Calculated properties

non-crystalline SiCN hydrogenated to 39 at.% H (cell formula Si₃₆N₂₂C₂₈H₅₄), one CO2 molecule, in the limiting constriction of one cell, whose centre lies 1.9 Å from the nearest atom of the undistorted network, shortest contact 2.02 Å for C···H | r²SCAN+rVV10 (remark: the glass is a bond-switching model; for the intact gas, which may also react with the glass) | length of the hop over the barrier: 2.5 Å | largest net move of an atom of the glass in the hop over the barrier: 1.0 Å | barrier of that single hop from its shallower side (at coarser settings): 0.08 eV | barrier of that single hop from its deeper side (at coarser settings): 0.21 eV
amorphous SiOCN with 11% H (modelled as Si40O40N18C10H14), one Ar atom, at one cell's bottleneck, in a ring of 9 Si, 6 N and 3 O atoms, centred 1.59 Å from the nearest atom of the undisturbed glass, closest contact Ar to H 2.31 Å | r²SCAN+rVV10 (remark: the glass is a bond-switching model) | length of the hop over the barrier: 5.3 Å | largest net move of an atom of the glass in the hop over the barrier: 0.2 Å | barrier of that single hop from its shallower side (at coarser settings): 0.98 eV | barrier of that single hop from its deeper side (at coarser settings): 1.35 eV
FSG dielectric (SiOF) with [F] = 7 at.% (Si₃₆F₈O₆₈), one HF molecule, at one cell's limiting aperture, a ring window of 8 Si and 8 O atoms, centered 2.23 Å from the closest atom of the undeformed glass, nearest contact H–O 1.76 Å | r²SCAN+rVV10 (remark: the glass is a bond-switching model) | length of the hop over the barrier: 4.8 Å | largest net move of an atom of the glass in the hop over the barrier: 0.4 Å | barrier of that single hop from its shallower side (at coarser settings): 0.22 eV | barrier of that single hop from its deeper side (at coarser settings): 0.26 eV
hydrogenated amorphous carbon with 36 atomic percent hydrogen (simulated as C₉₆H₅₄), one Ne atom, in the limiting constriction of one cell, whose centre lies 1.89 Å from the nearest atom of the undistorted network, shortest contact 1.99 Å for Ne···H | r²SCAN+rVV10 (remark: the glass is a bond-switching model) | length of the hop over the barrier: 4.3 Å | largest net move of an atom of the glass in the hop over the barrier: 0.2 Å | barrier of that single hop from its shallower side (at coarser settings): 0.36 eV | barrier of that single hop from its deeper side (at coarser settings): 0.42 eV
SiO₂ in non-crystalline form, one Kr atom, at one cell's limiting aperture, a ring window of 8 Si and 8 O atoms, centered 2.05 Å from the closest atom of the undeformed glass, nearest contact Kr–O 2.69 Å | r²SCAN+rVV10 (remark: a learned potential made the glass) | length of the hop over the barrier: 7.2 Å | largest net move of an atom of the glass in the hop over the barrier: 0.5 Å | barrier of that single hop from its shallower side (at coarser settings): 1.17 eV | barrier of that single hop from its deeper side (at coarser settings): 1.95 eV
amorphous organosilicate dielectric (SiCOH) averaging 0.33 methyl groups per silicon atom (simulated as Si₃₀C₁₀O₅₅H₃₀), one CO molecule, at the bottleneck of one simulation cell, in a ring of 11 Si and 11 O, centered 1.73 Å from the nearest atom of the unperturbed glass, shortest contact O–H 2.29 Å | r²SCAN+rVV10 (remark: the glass is a bond-switching model) | length of the hop over the barrier: 7.9 Å | largest net move of an atom of the glass in the hop over the barrier: 0.4 Å | barrier of that single hop from its shallower side (at coarser settings): 0.60 eV | barrier of that single hop from its deeper side (at coarser settings): 0.78 eV
Si₂N₂O in non-crystalline form, one He atom, bottleneck of a single cell, ring of 5 Si + 4 N + 1 O, center 2.1 Å from nearest unperturbed host atom, min. contact He–N 2.23 Å | r²SCAN+rVV10 (remark: a learned potential made the glass) | length of the hop over the barrier: 5.4 Å | largest net move of an atom of the glass in the hop over the barrier: 0.1 Å | barrier of that single hop from its shallower side (at coarser settings): 0.39 eV | barrier of that single hop from its deeper side (at coarser settings): 0.74 eV
organosilica glass (SiCOH) with equimolar CH3 and Si (model composition Si₂₂C₂₂O₃₃H₆₆), one Xe atom, in the limiting constriction of one cell, whose centre lies 0.87 Å from the nearest atom of the undistorted network, shortest contact 2.90 Å for Xe···H | r²SCAN+rVV10 (remark: the glass is a bond-switching model; a lower path may be missing) | length of the hop over the barrier: 5.1 Å | largest net move of an atom of the glass in the hop over the barrier: 3.8 Å | barrier of that single hop from its shallower side (at coarser settings): 0.22 eV | barrier of that single hop from its deeper side (at coarser settings): 0.57 eV
OSG network (SiCOH) of composition Si₃₂C₁₆O₄₈H₃₂ whose bridging units are 25% CH₂, one Ar atom, migration bottleneck in a single cell, within a ring of 11 Si, 3 C and 8 O, nearest atom of the unperturbed glass 0.89 Å from the center, Ar–H the shortest contact at 2.37 Å | r²SCAN+rVV10 (remark: the glass is a bond-switching model) | length of the hop over the barrier: 7.9 Å | largest net move of an atom of the glass in the hop over the barrier: 0.1 Å | barrier of that single hop from its shallower side (at coarser settings): 1.36 eV | barrier of that single hop from its deeper side (at coarser settings): 1.38 eV
borophosphosilicate glass with three B and two P to 14 Si (modelled as Si28B6P4O75), one H2 molecule, at one cell's bottleneck, in a ring of 5 Si, 1 B, 1 P and 7 O atoms, centred 2.27 Å from the nearest atom of the undisturbed glass, closest contact H to O 2.39 Å | r²SCAN+rVV10 (remark: the glass is a bond-switching model; one of the path's saddles is unconfirmed, so the barrier may be too low) | length of the hop over the barrier: 6.1 Å | largest net move of an atom of the glass in the hop over the barrier: 0.0 Å | barrier of that single hop from its shallower side (at coarser settings): 0.28 eV | barrier of that single hop from its deeper side (at coarser settings): 0.29 eV
amorphous SiC:H with a hydrogen content of 42 at.% (simulation cell Si₄₀C₄₄H₆₀), one CO2 molecule, at the bottleneck of one simulation cell, in a ring of 9 Si and 9 C, centered 1.19 Å from the nearest atom of the unperturbed glass, shortest contact C–H 1.90 Å | r²SCAN+rVV10 (remark: the glass is a bond-switching model; for the intact gas, which may also react with the glass) | length of the hop over the barrier: 7.0 Å | largest net move of an atom of the glass in the hop over the barrier: 0.4 Å | barrier of that single hop from its shallower side (at coarser settings): 1.94 eV | barrier of that single hop from its deeper side (at coarser settings): 1.97 eV
amorphous ZrO2, one Ar atom, at one cell's bottleneck, in a ring of 5 Zr and 5 O atoms, centred 1.39 Å from the nearest atom of the undisturbed glass, closest contact Ar to O 2.55 Å | r²SCAN+rVV10 (remark: a learned potential made the glass; bonds of the glass change; a lower path may be missing) | length of the hop over the barrier: 2.2 Å | largest net move of an atom of the glass in the hop over the barrier: 2.3 Å | barrier of that single hop from its shallower side (at coarser settings): 1.52 eV | barrier of that single hop from its deeper side (at coarser settings): 1.62 eV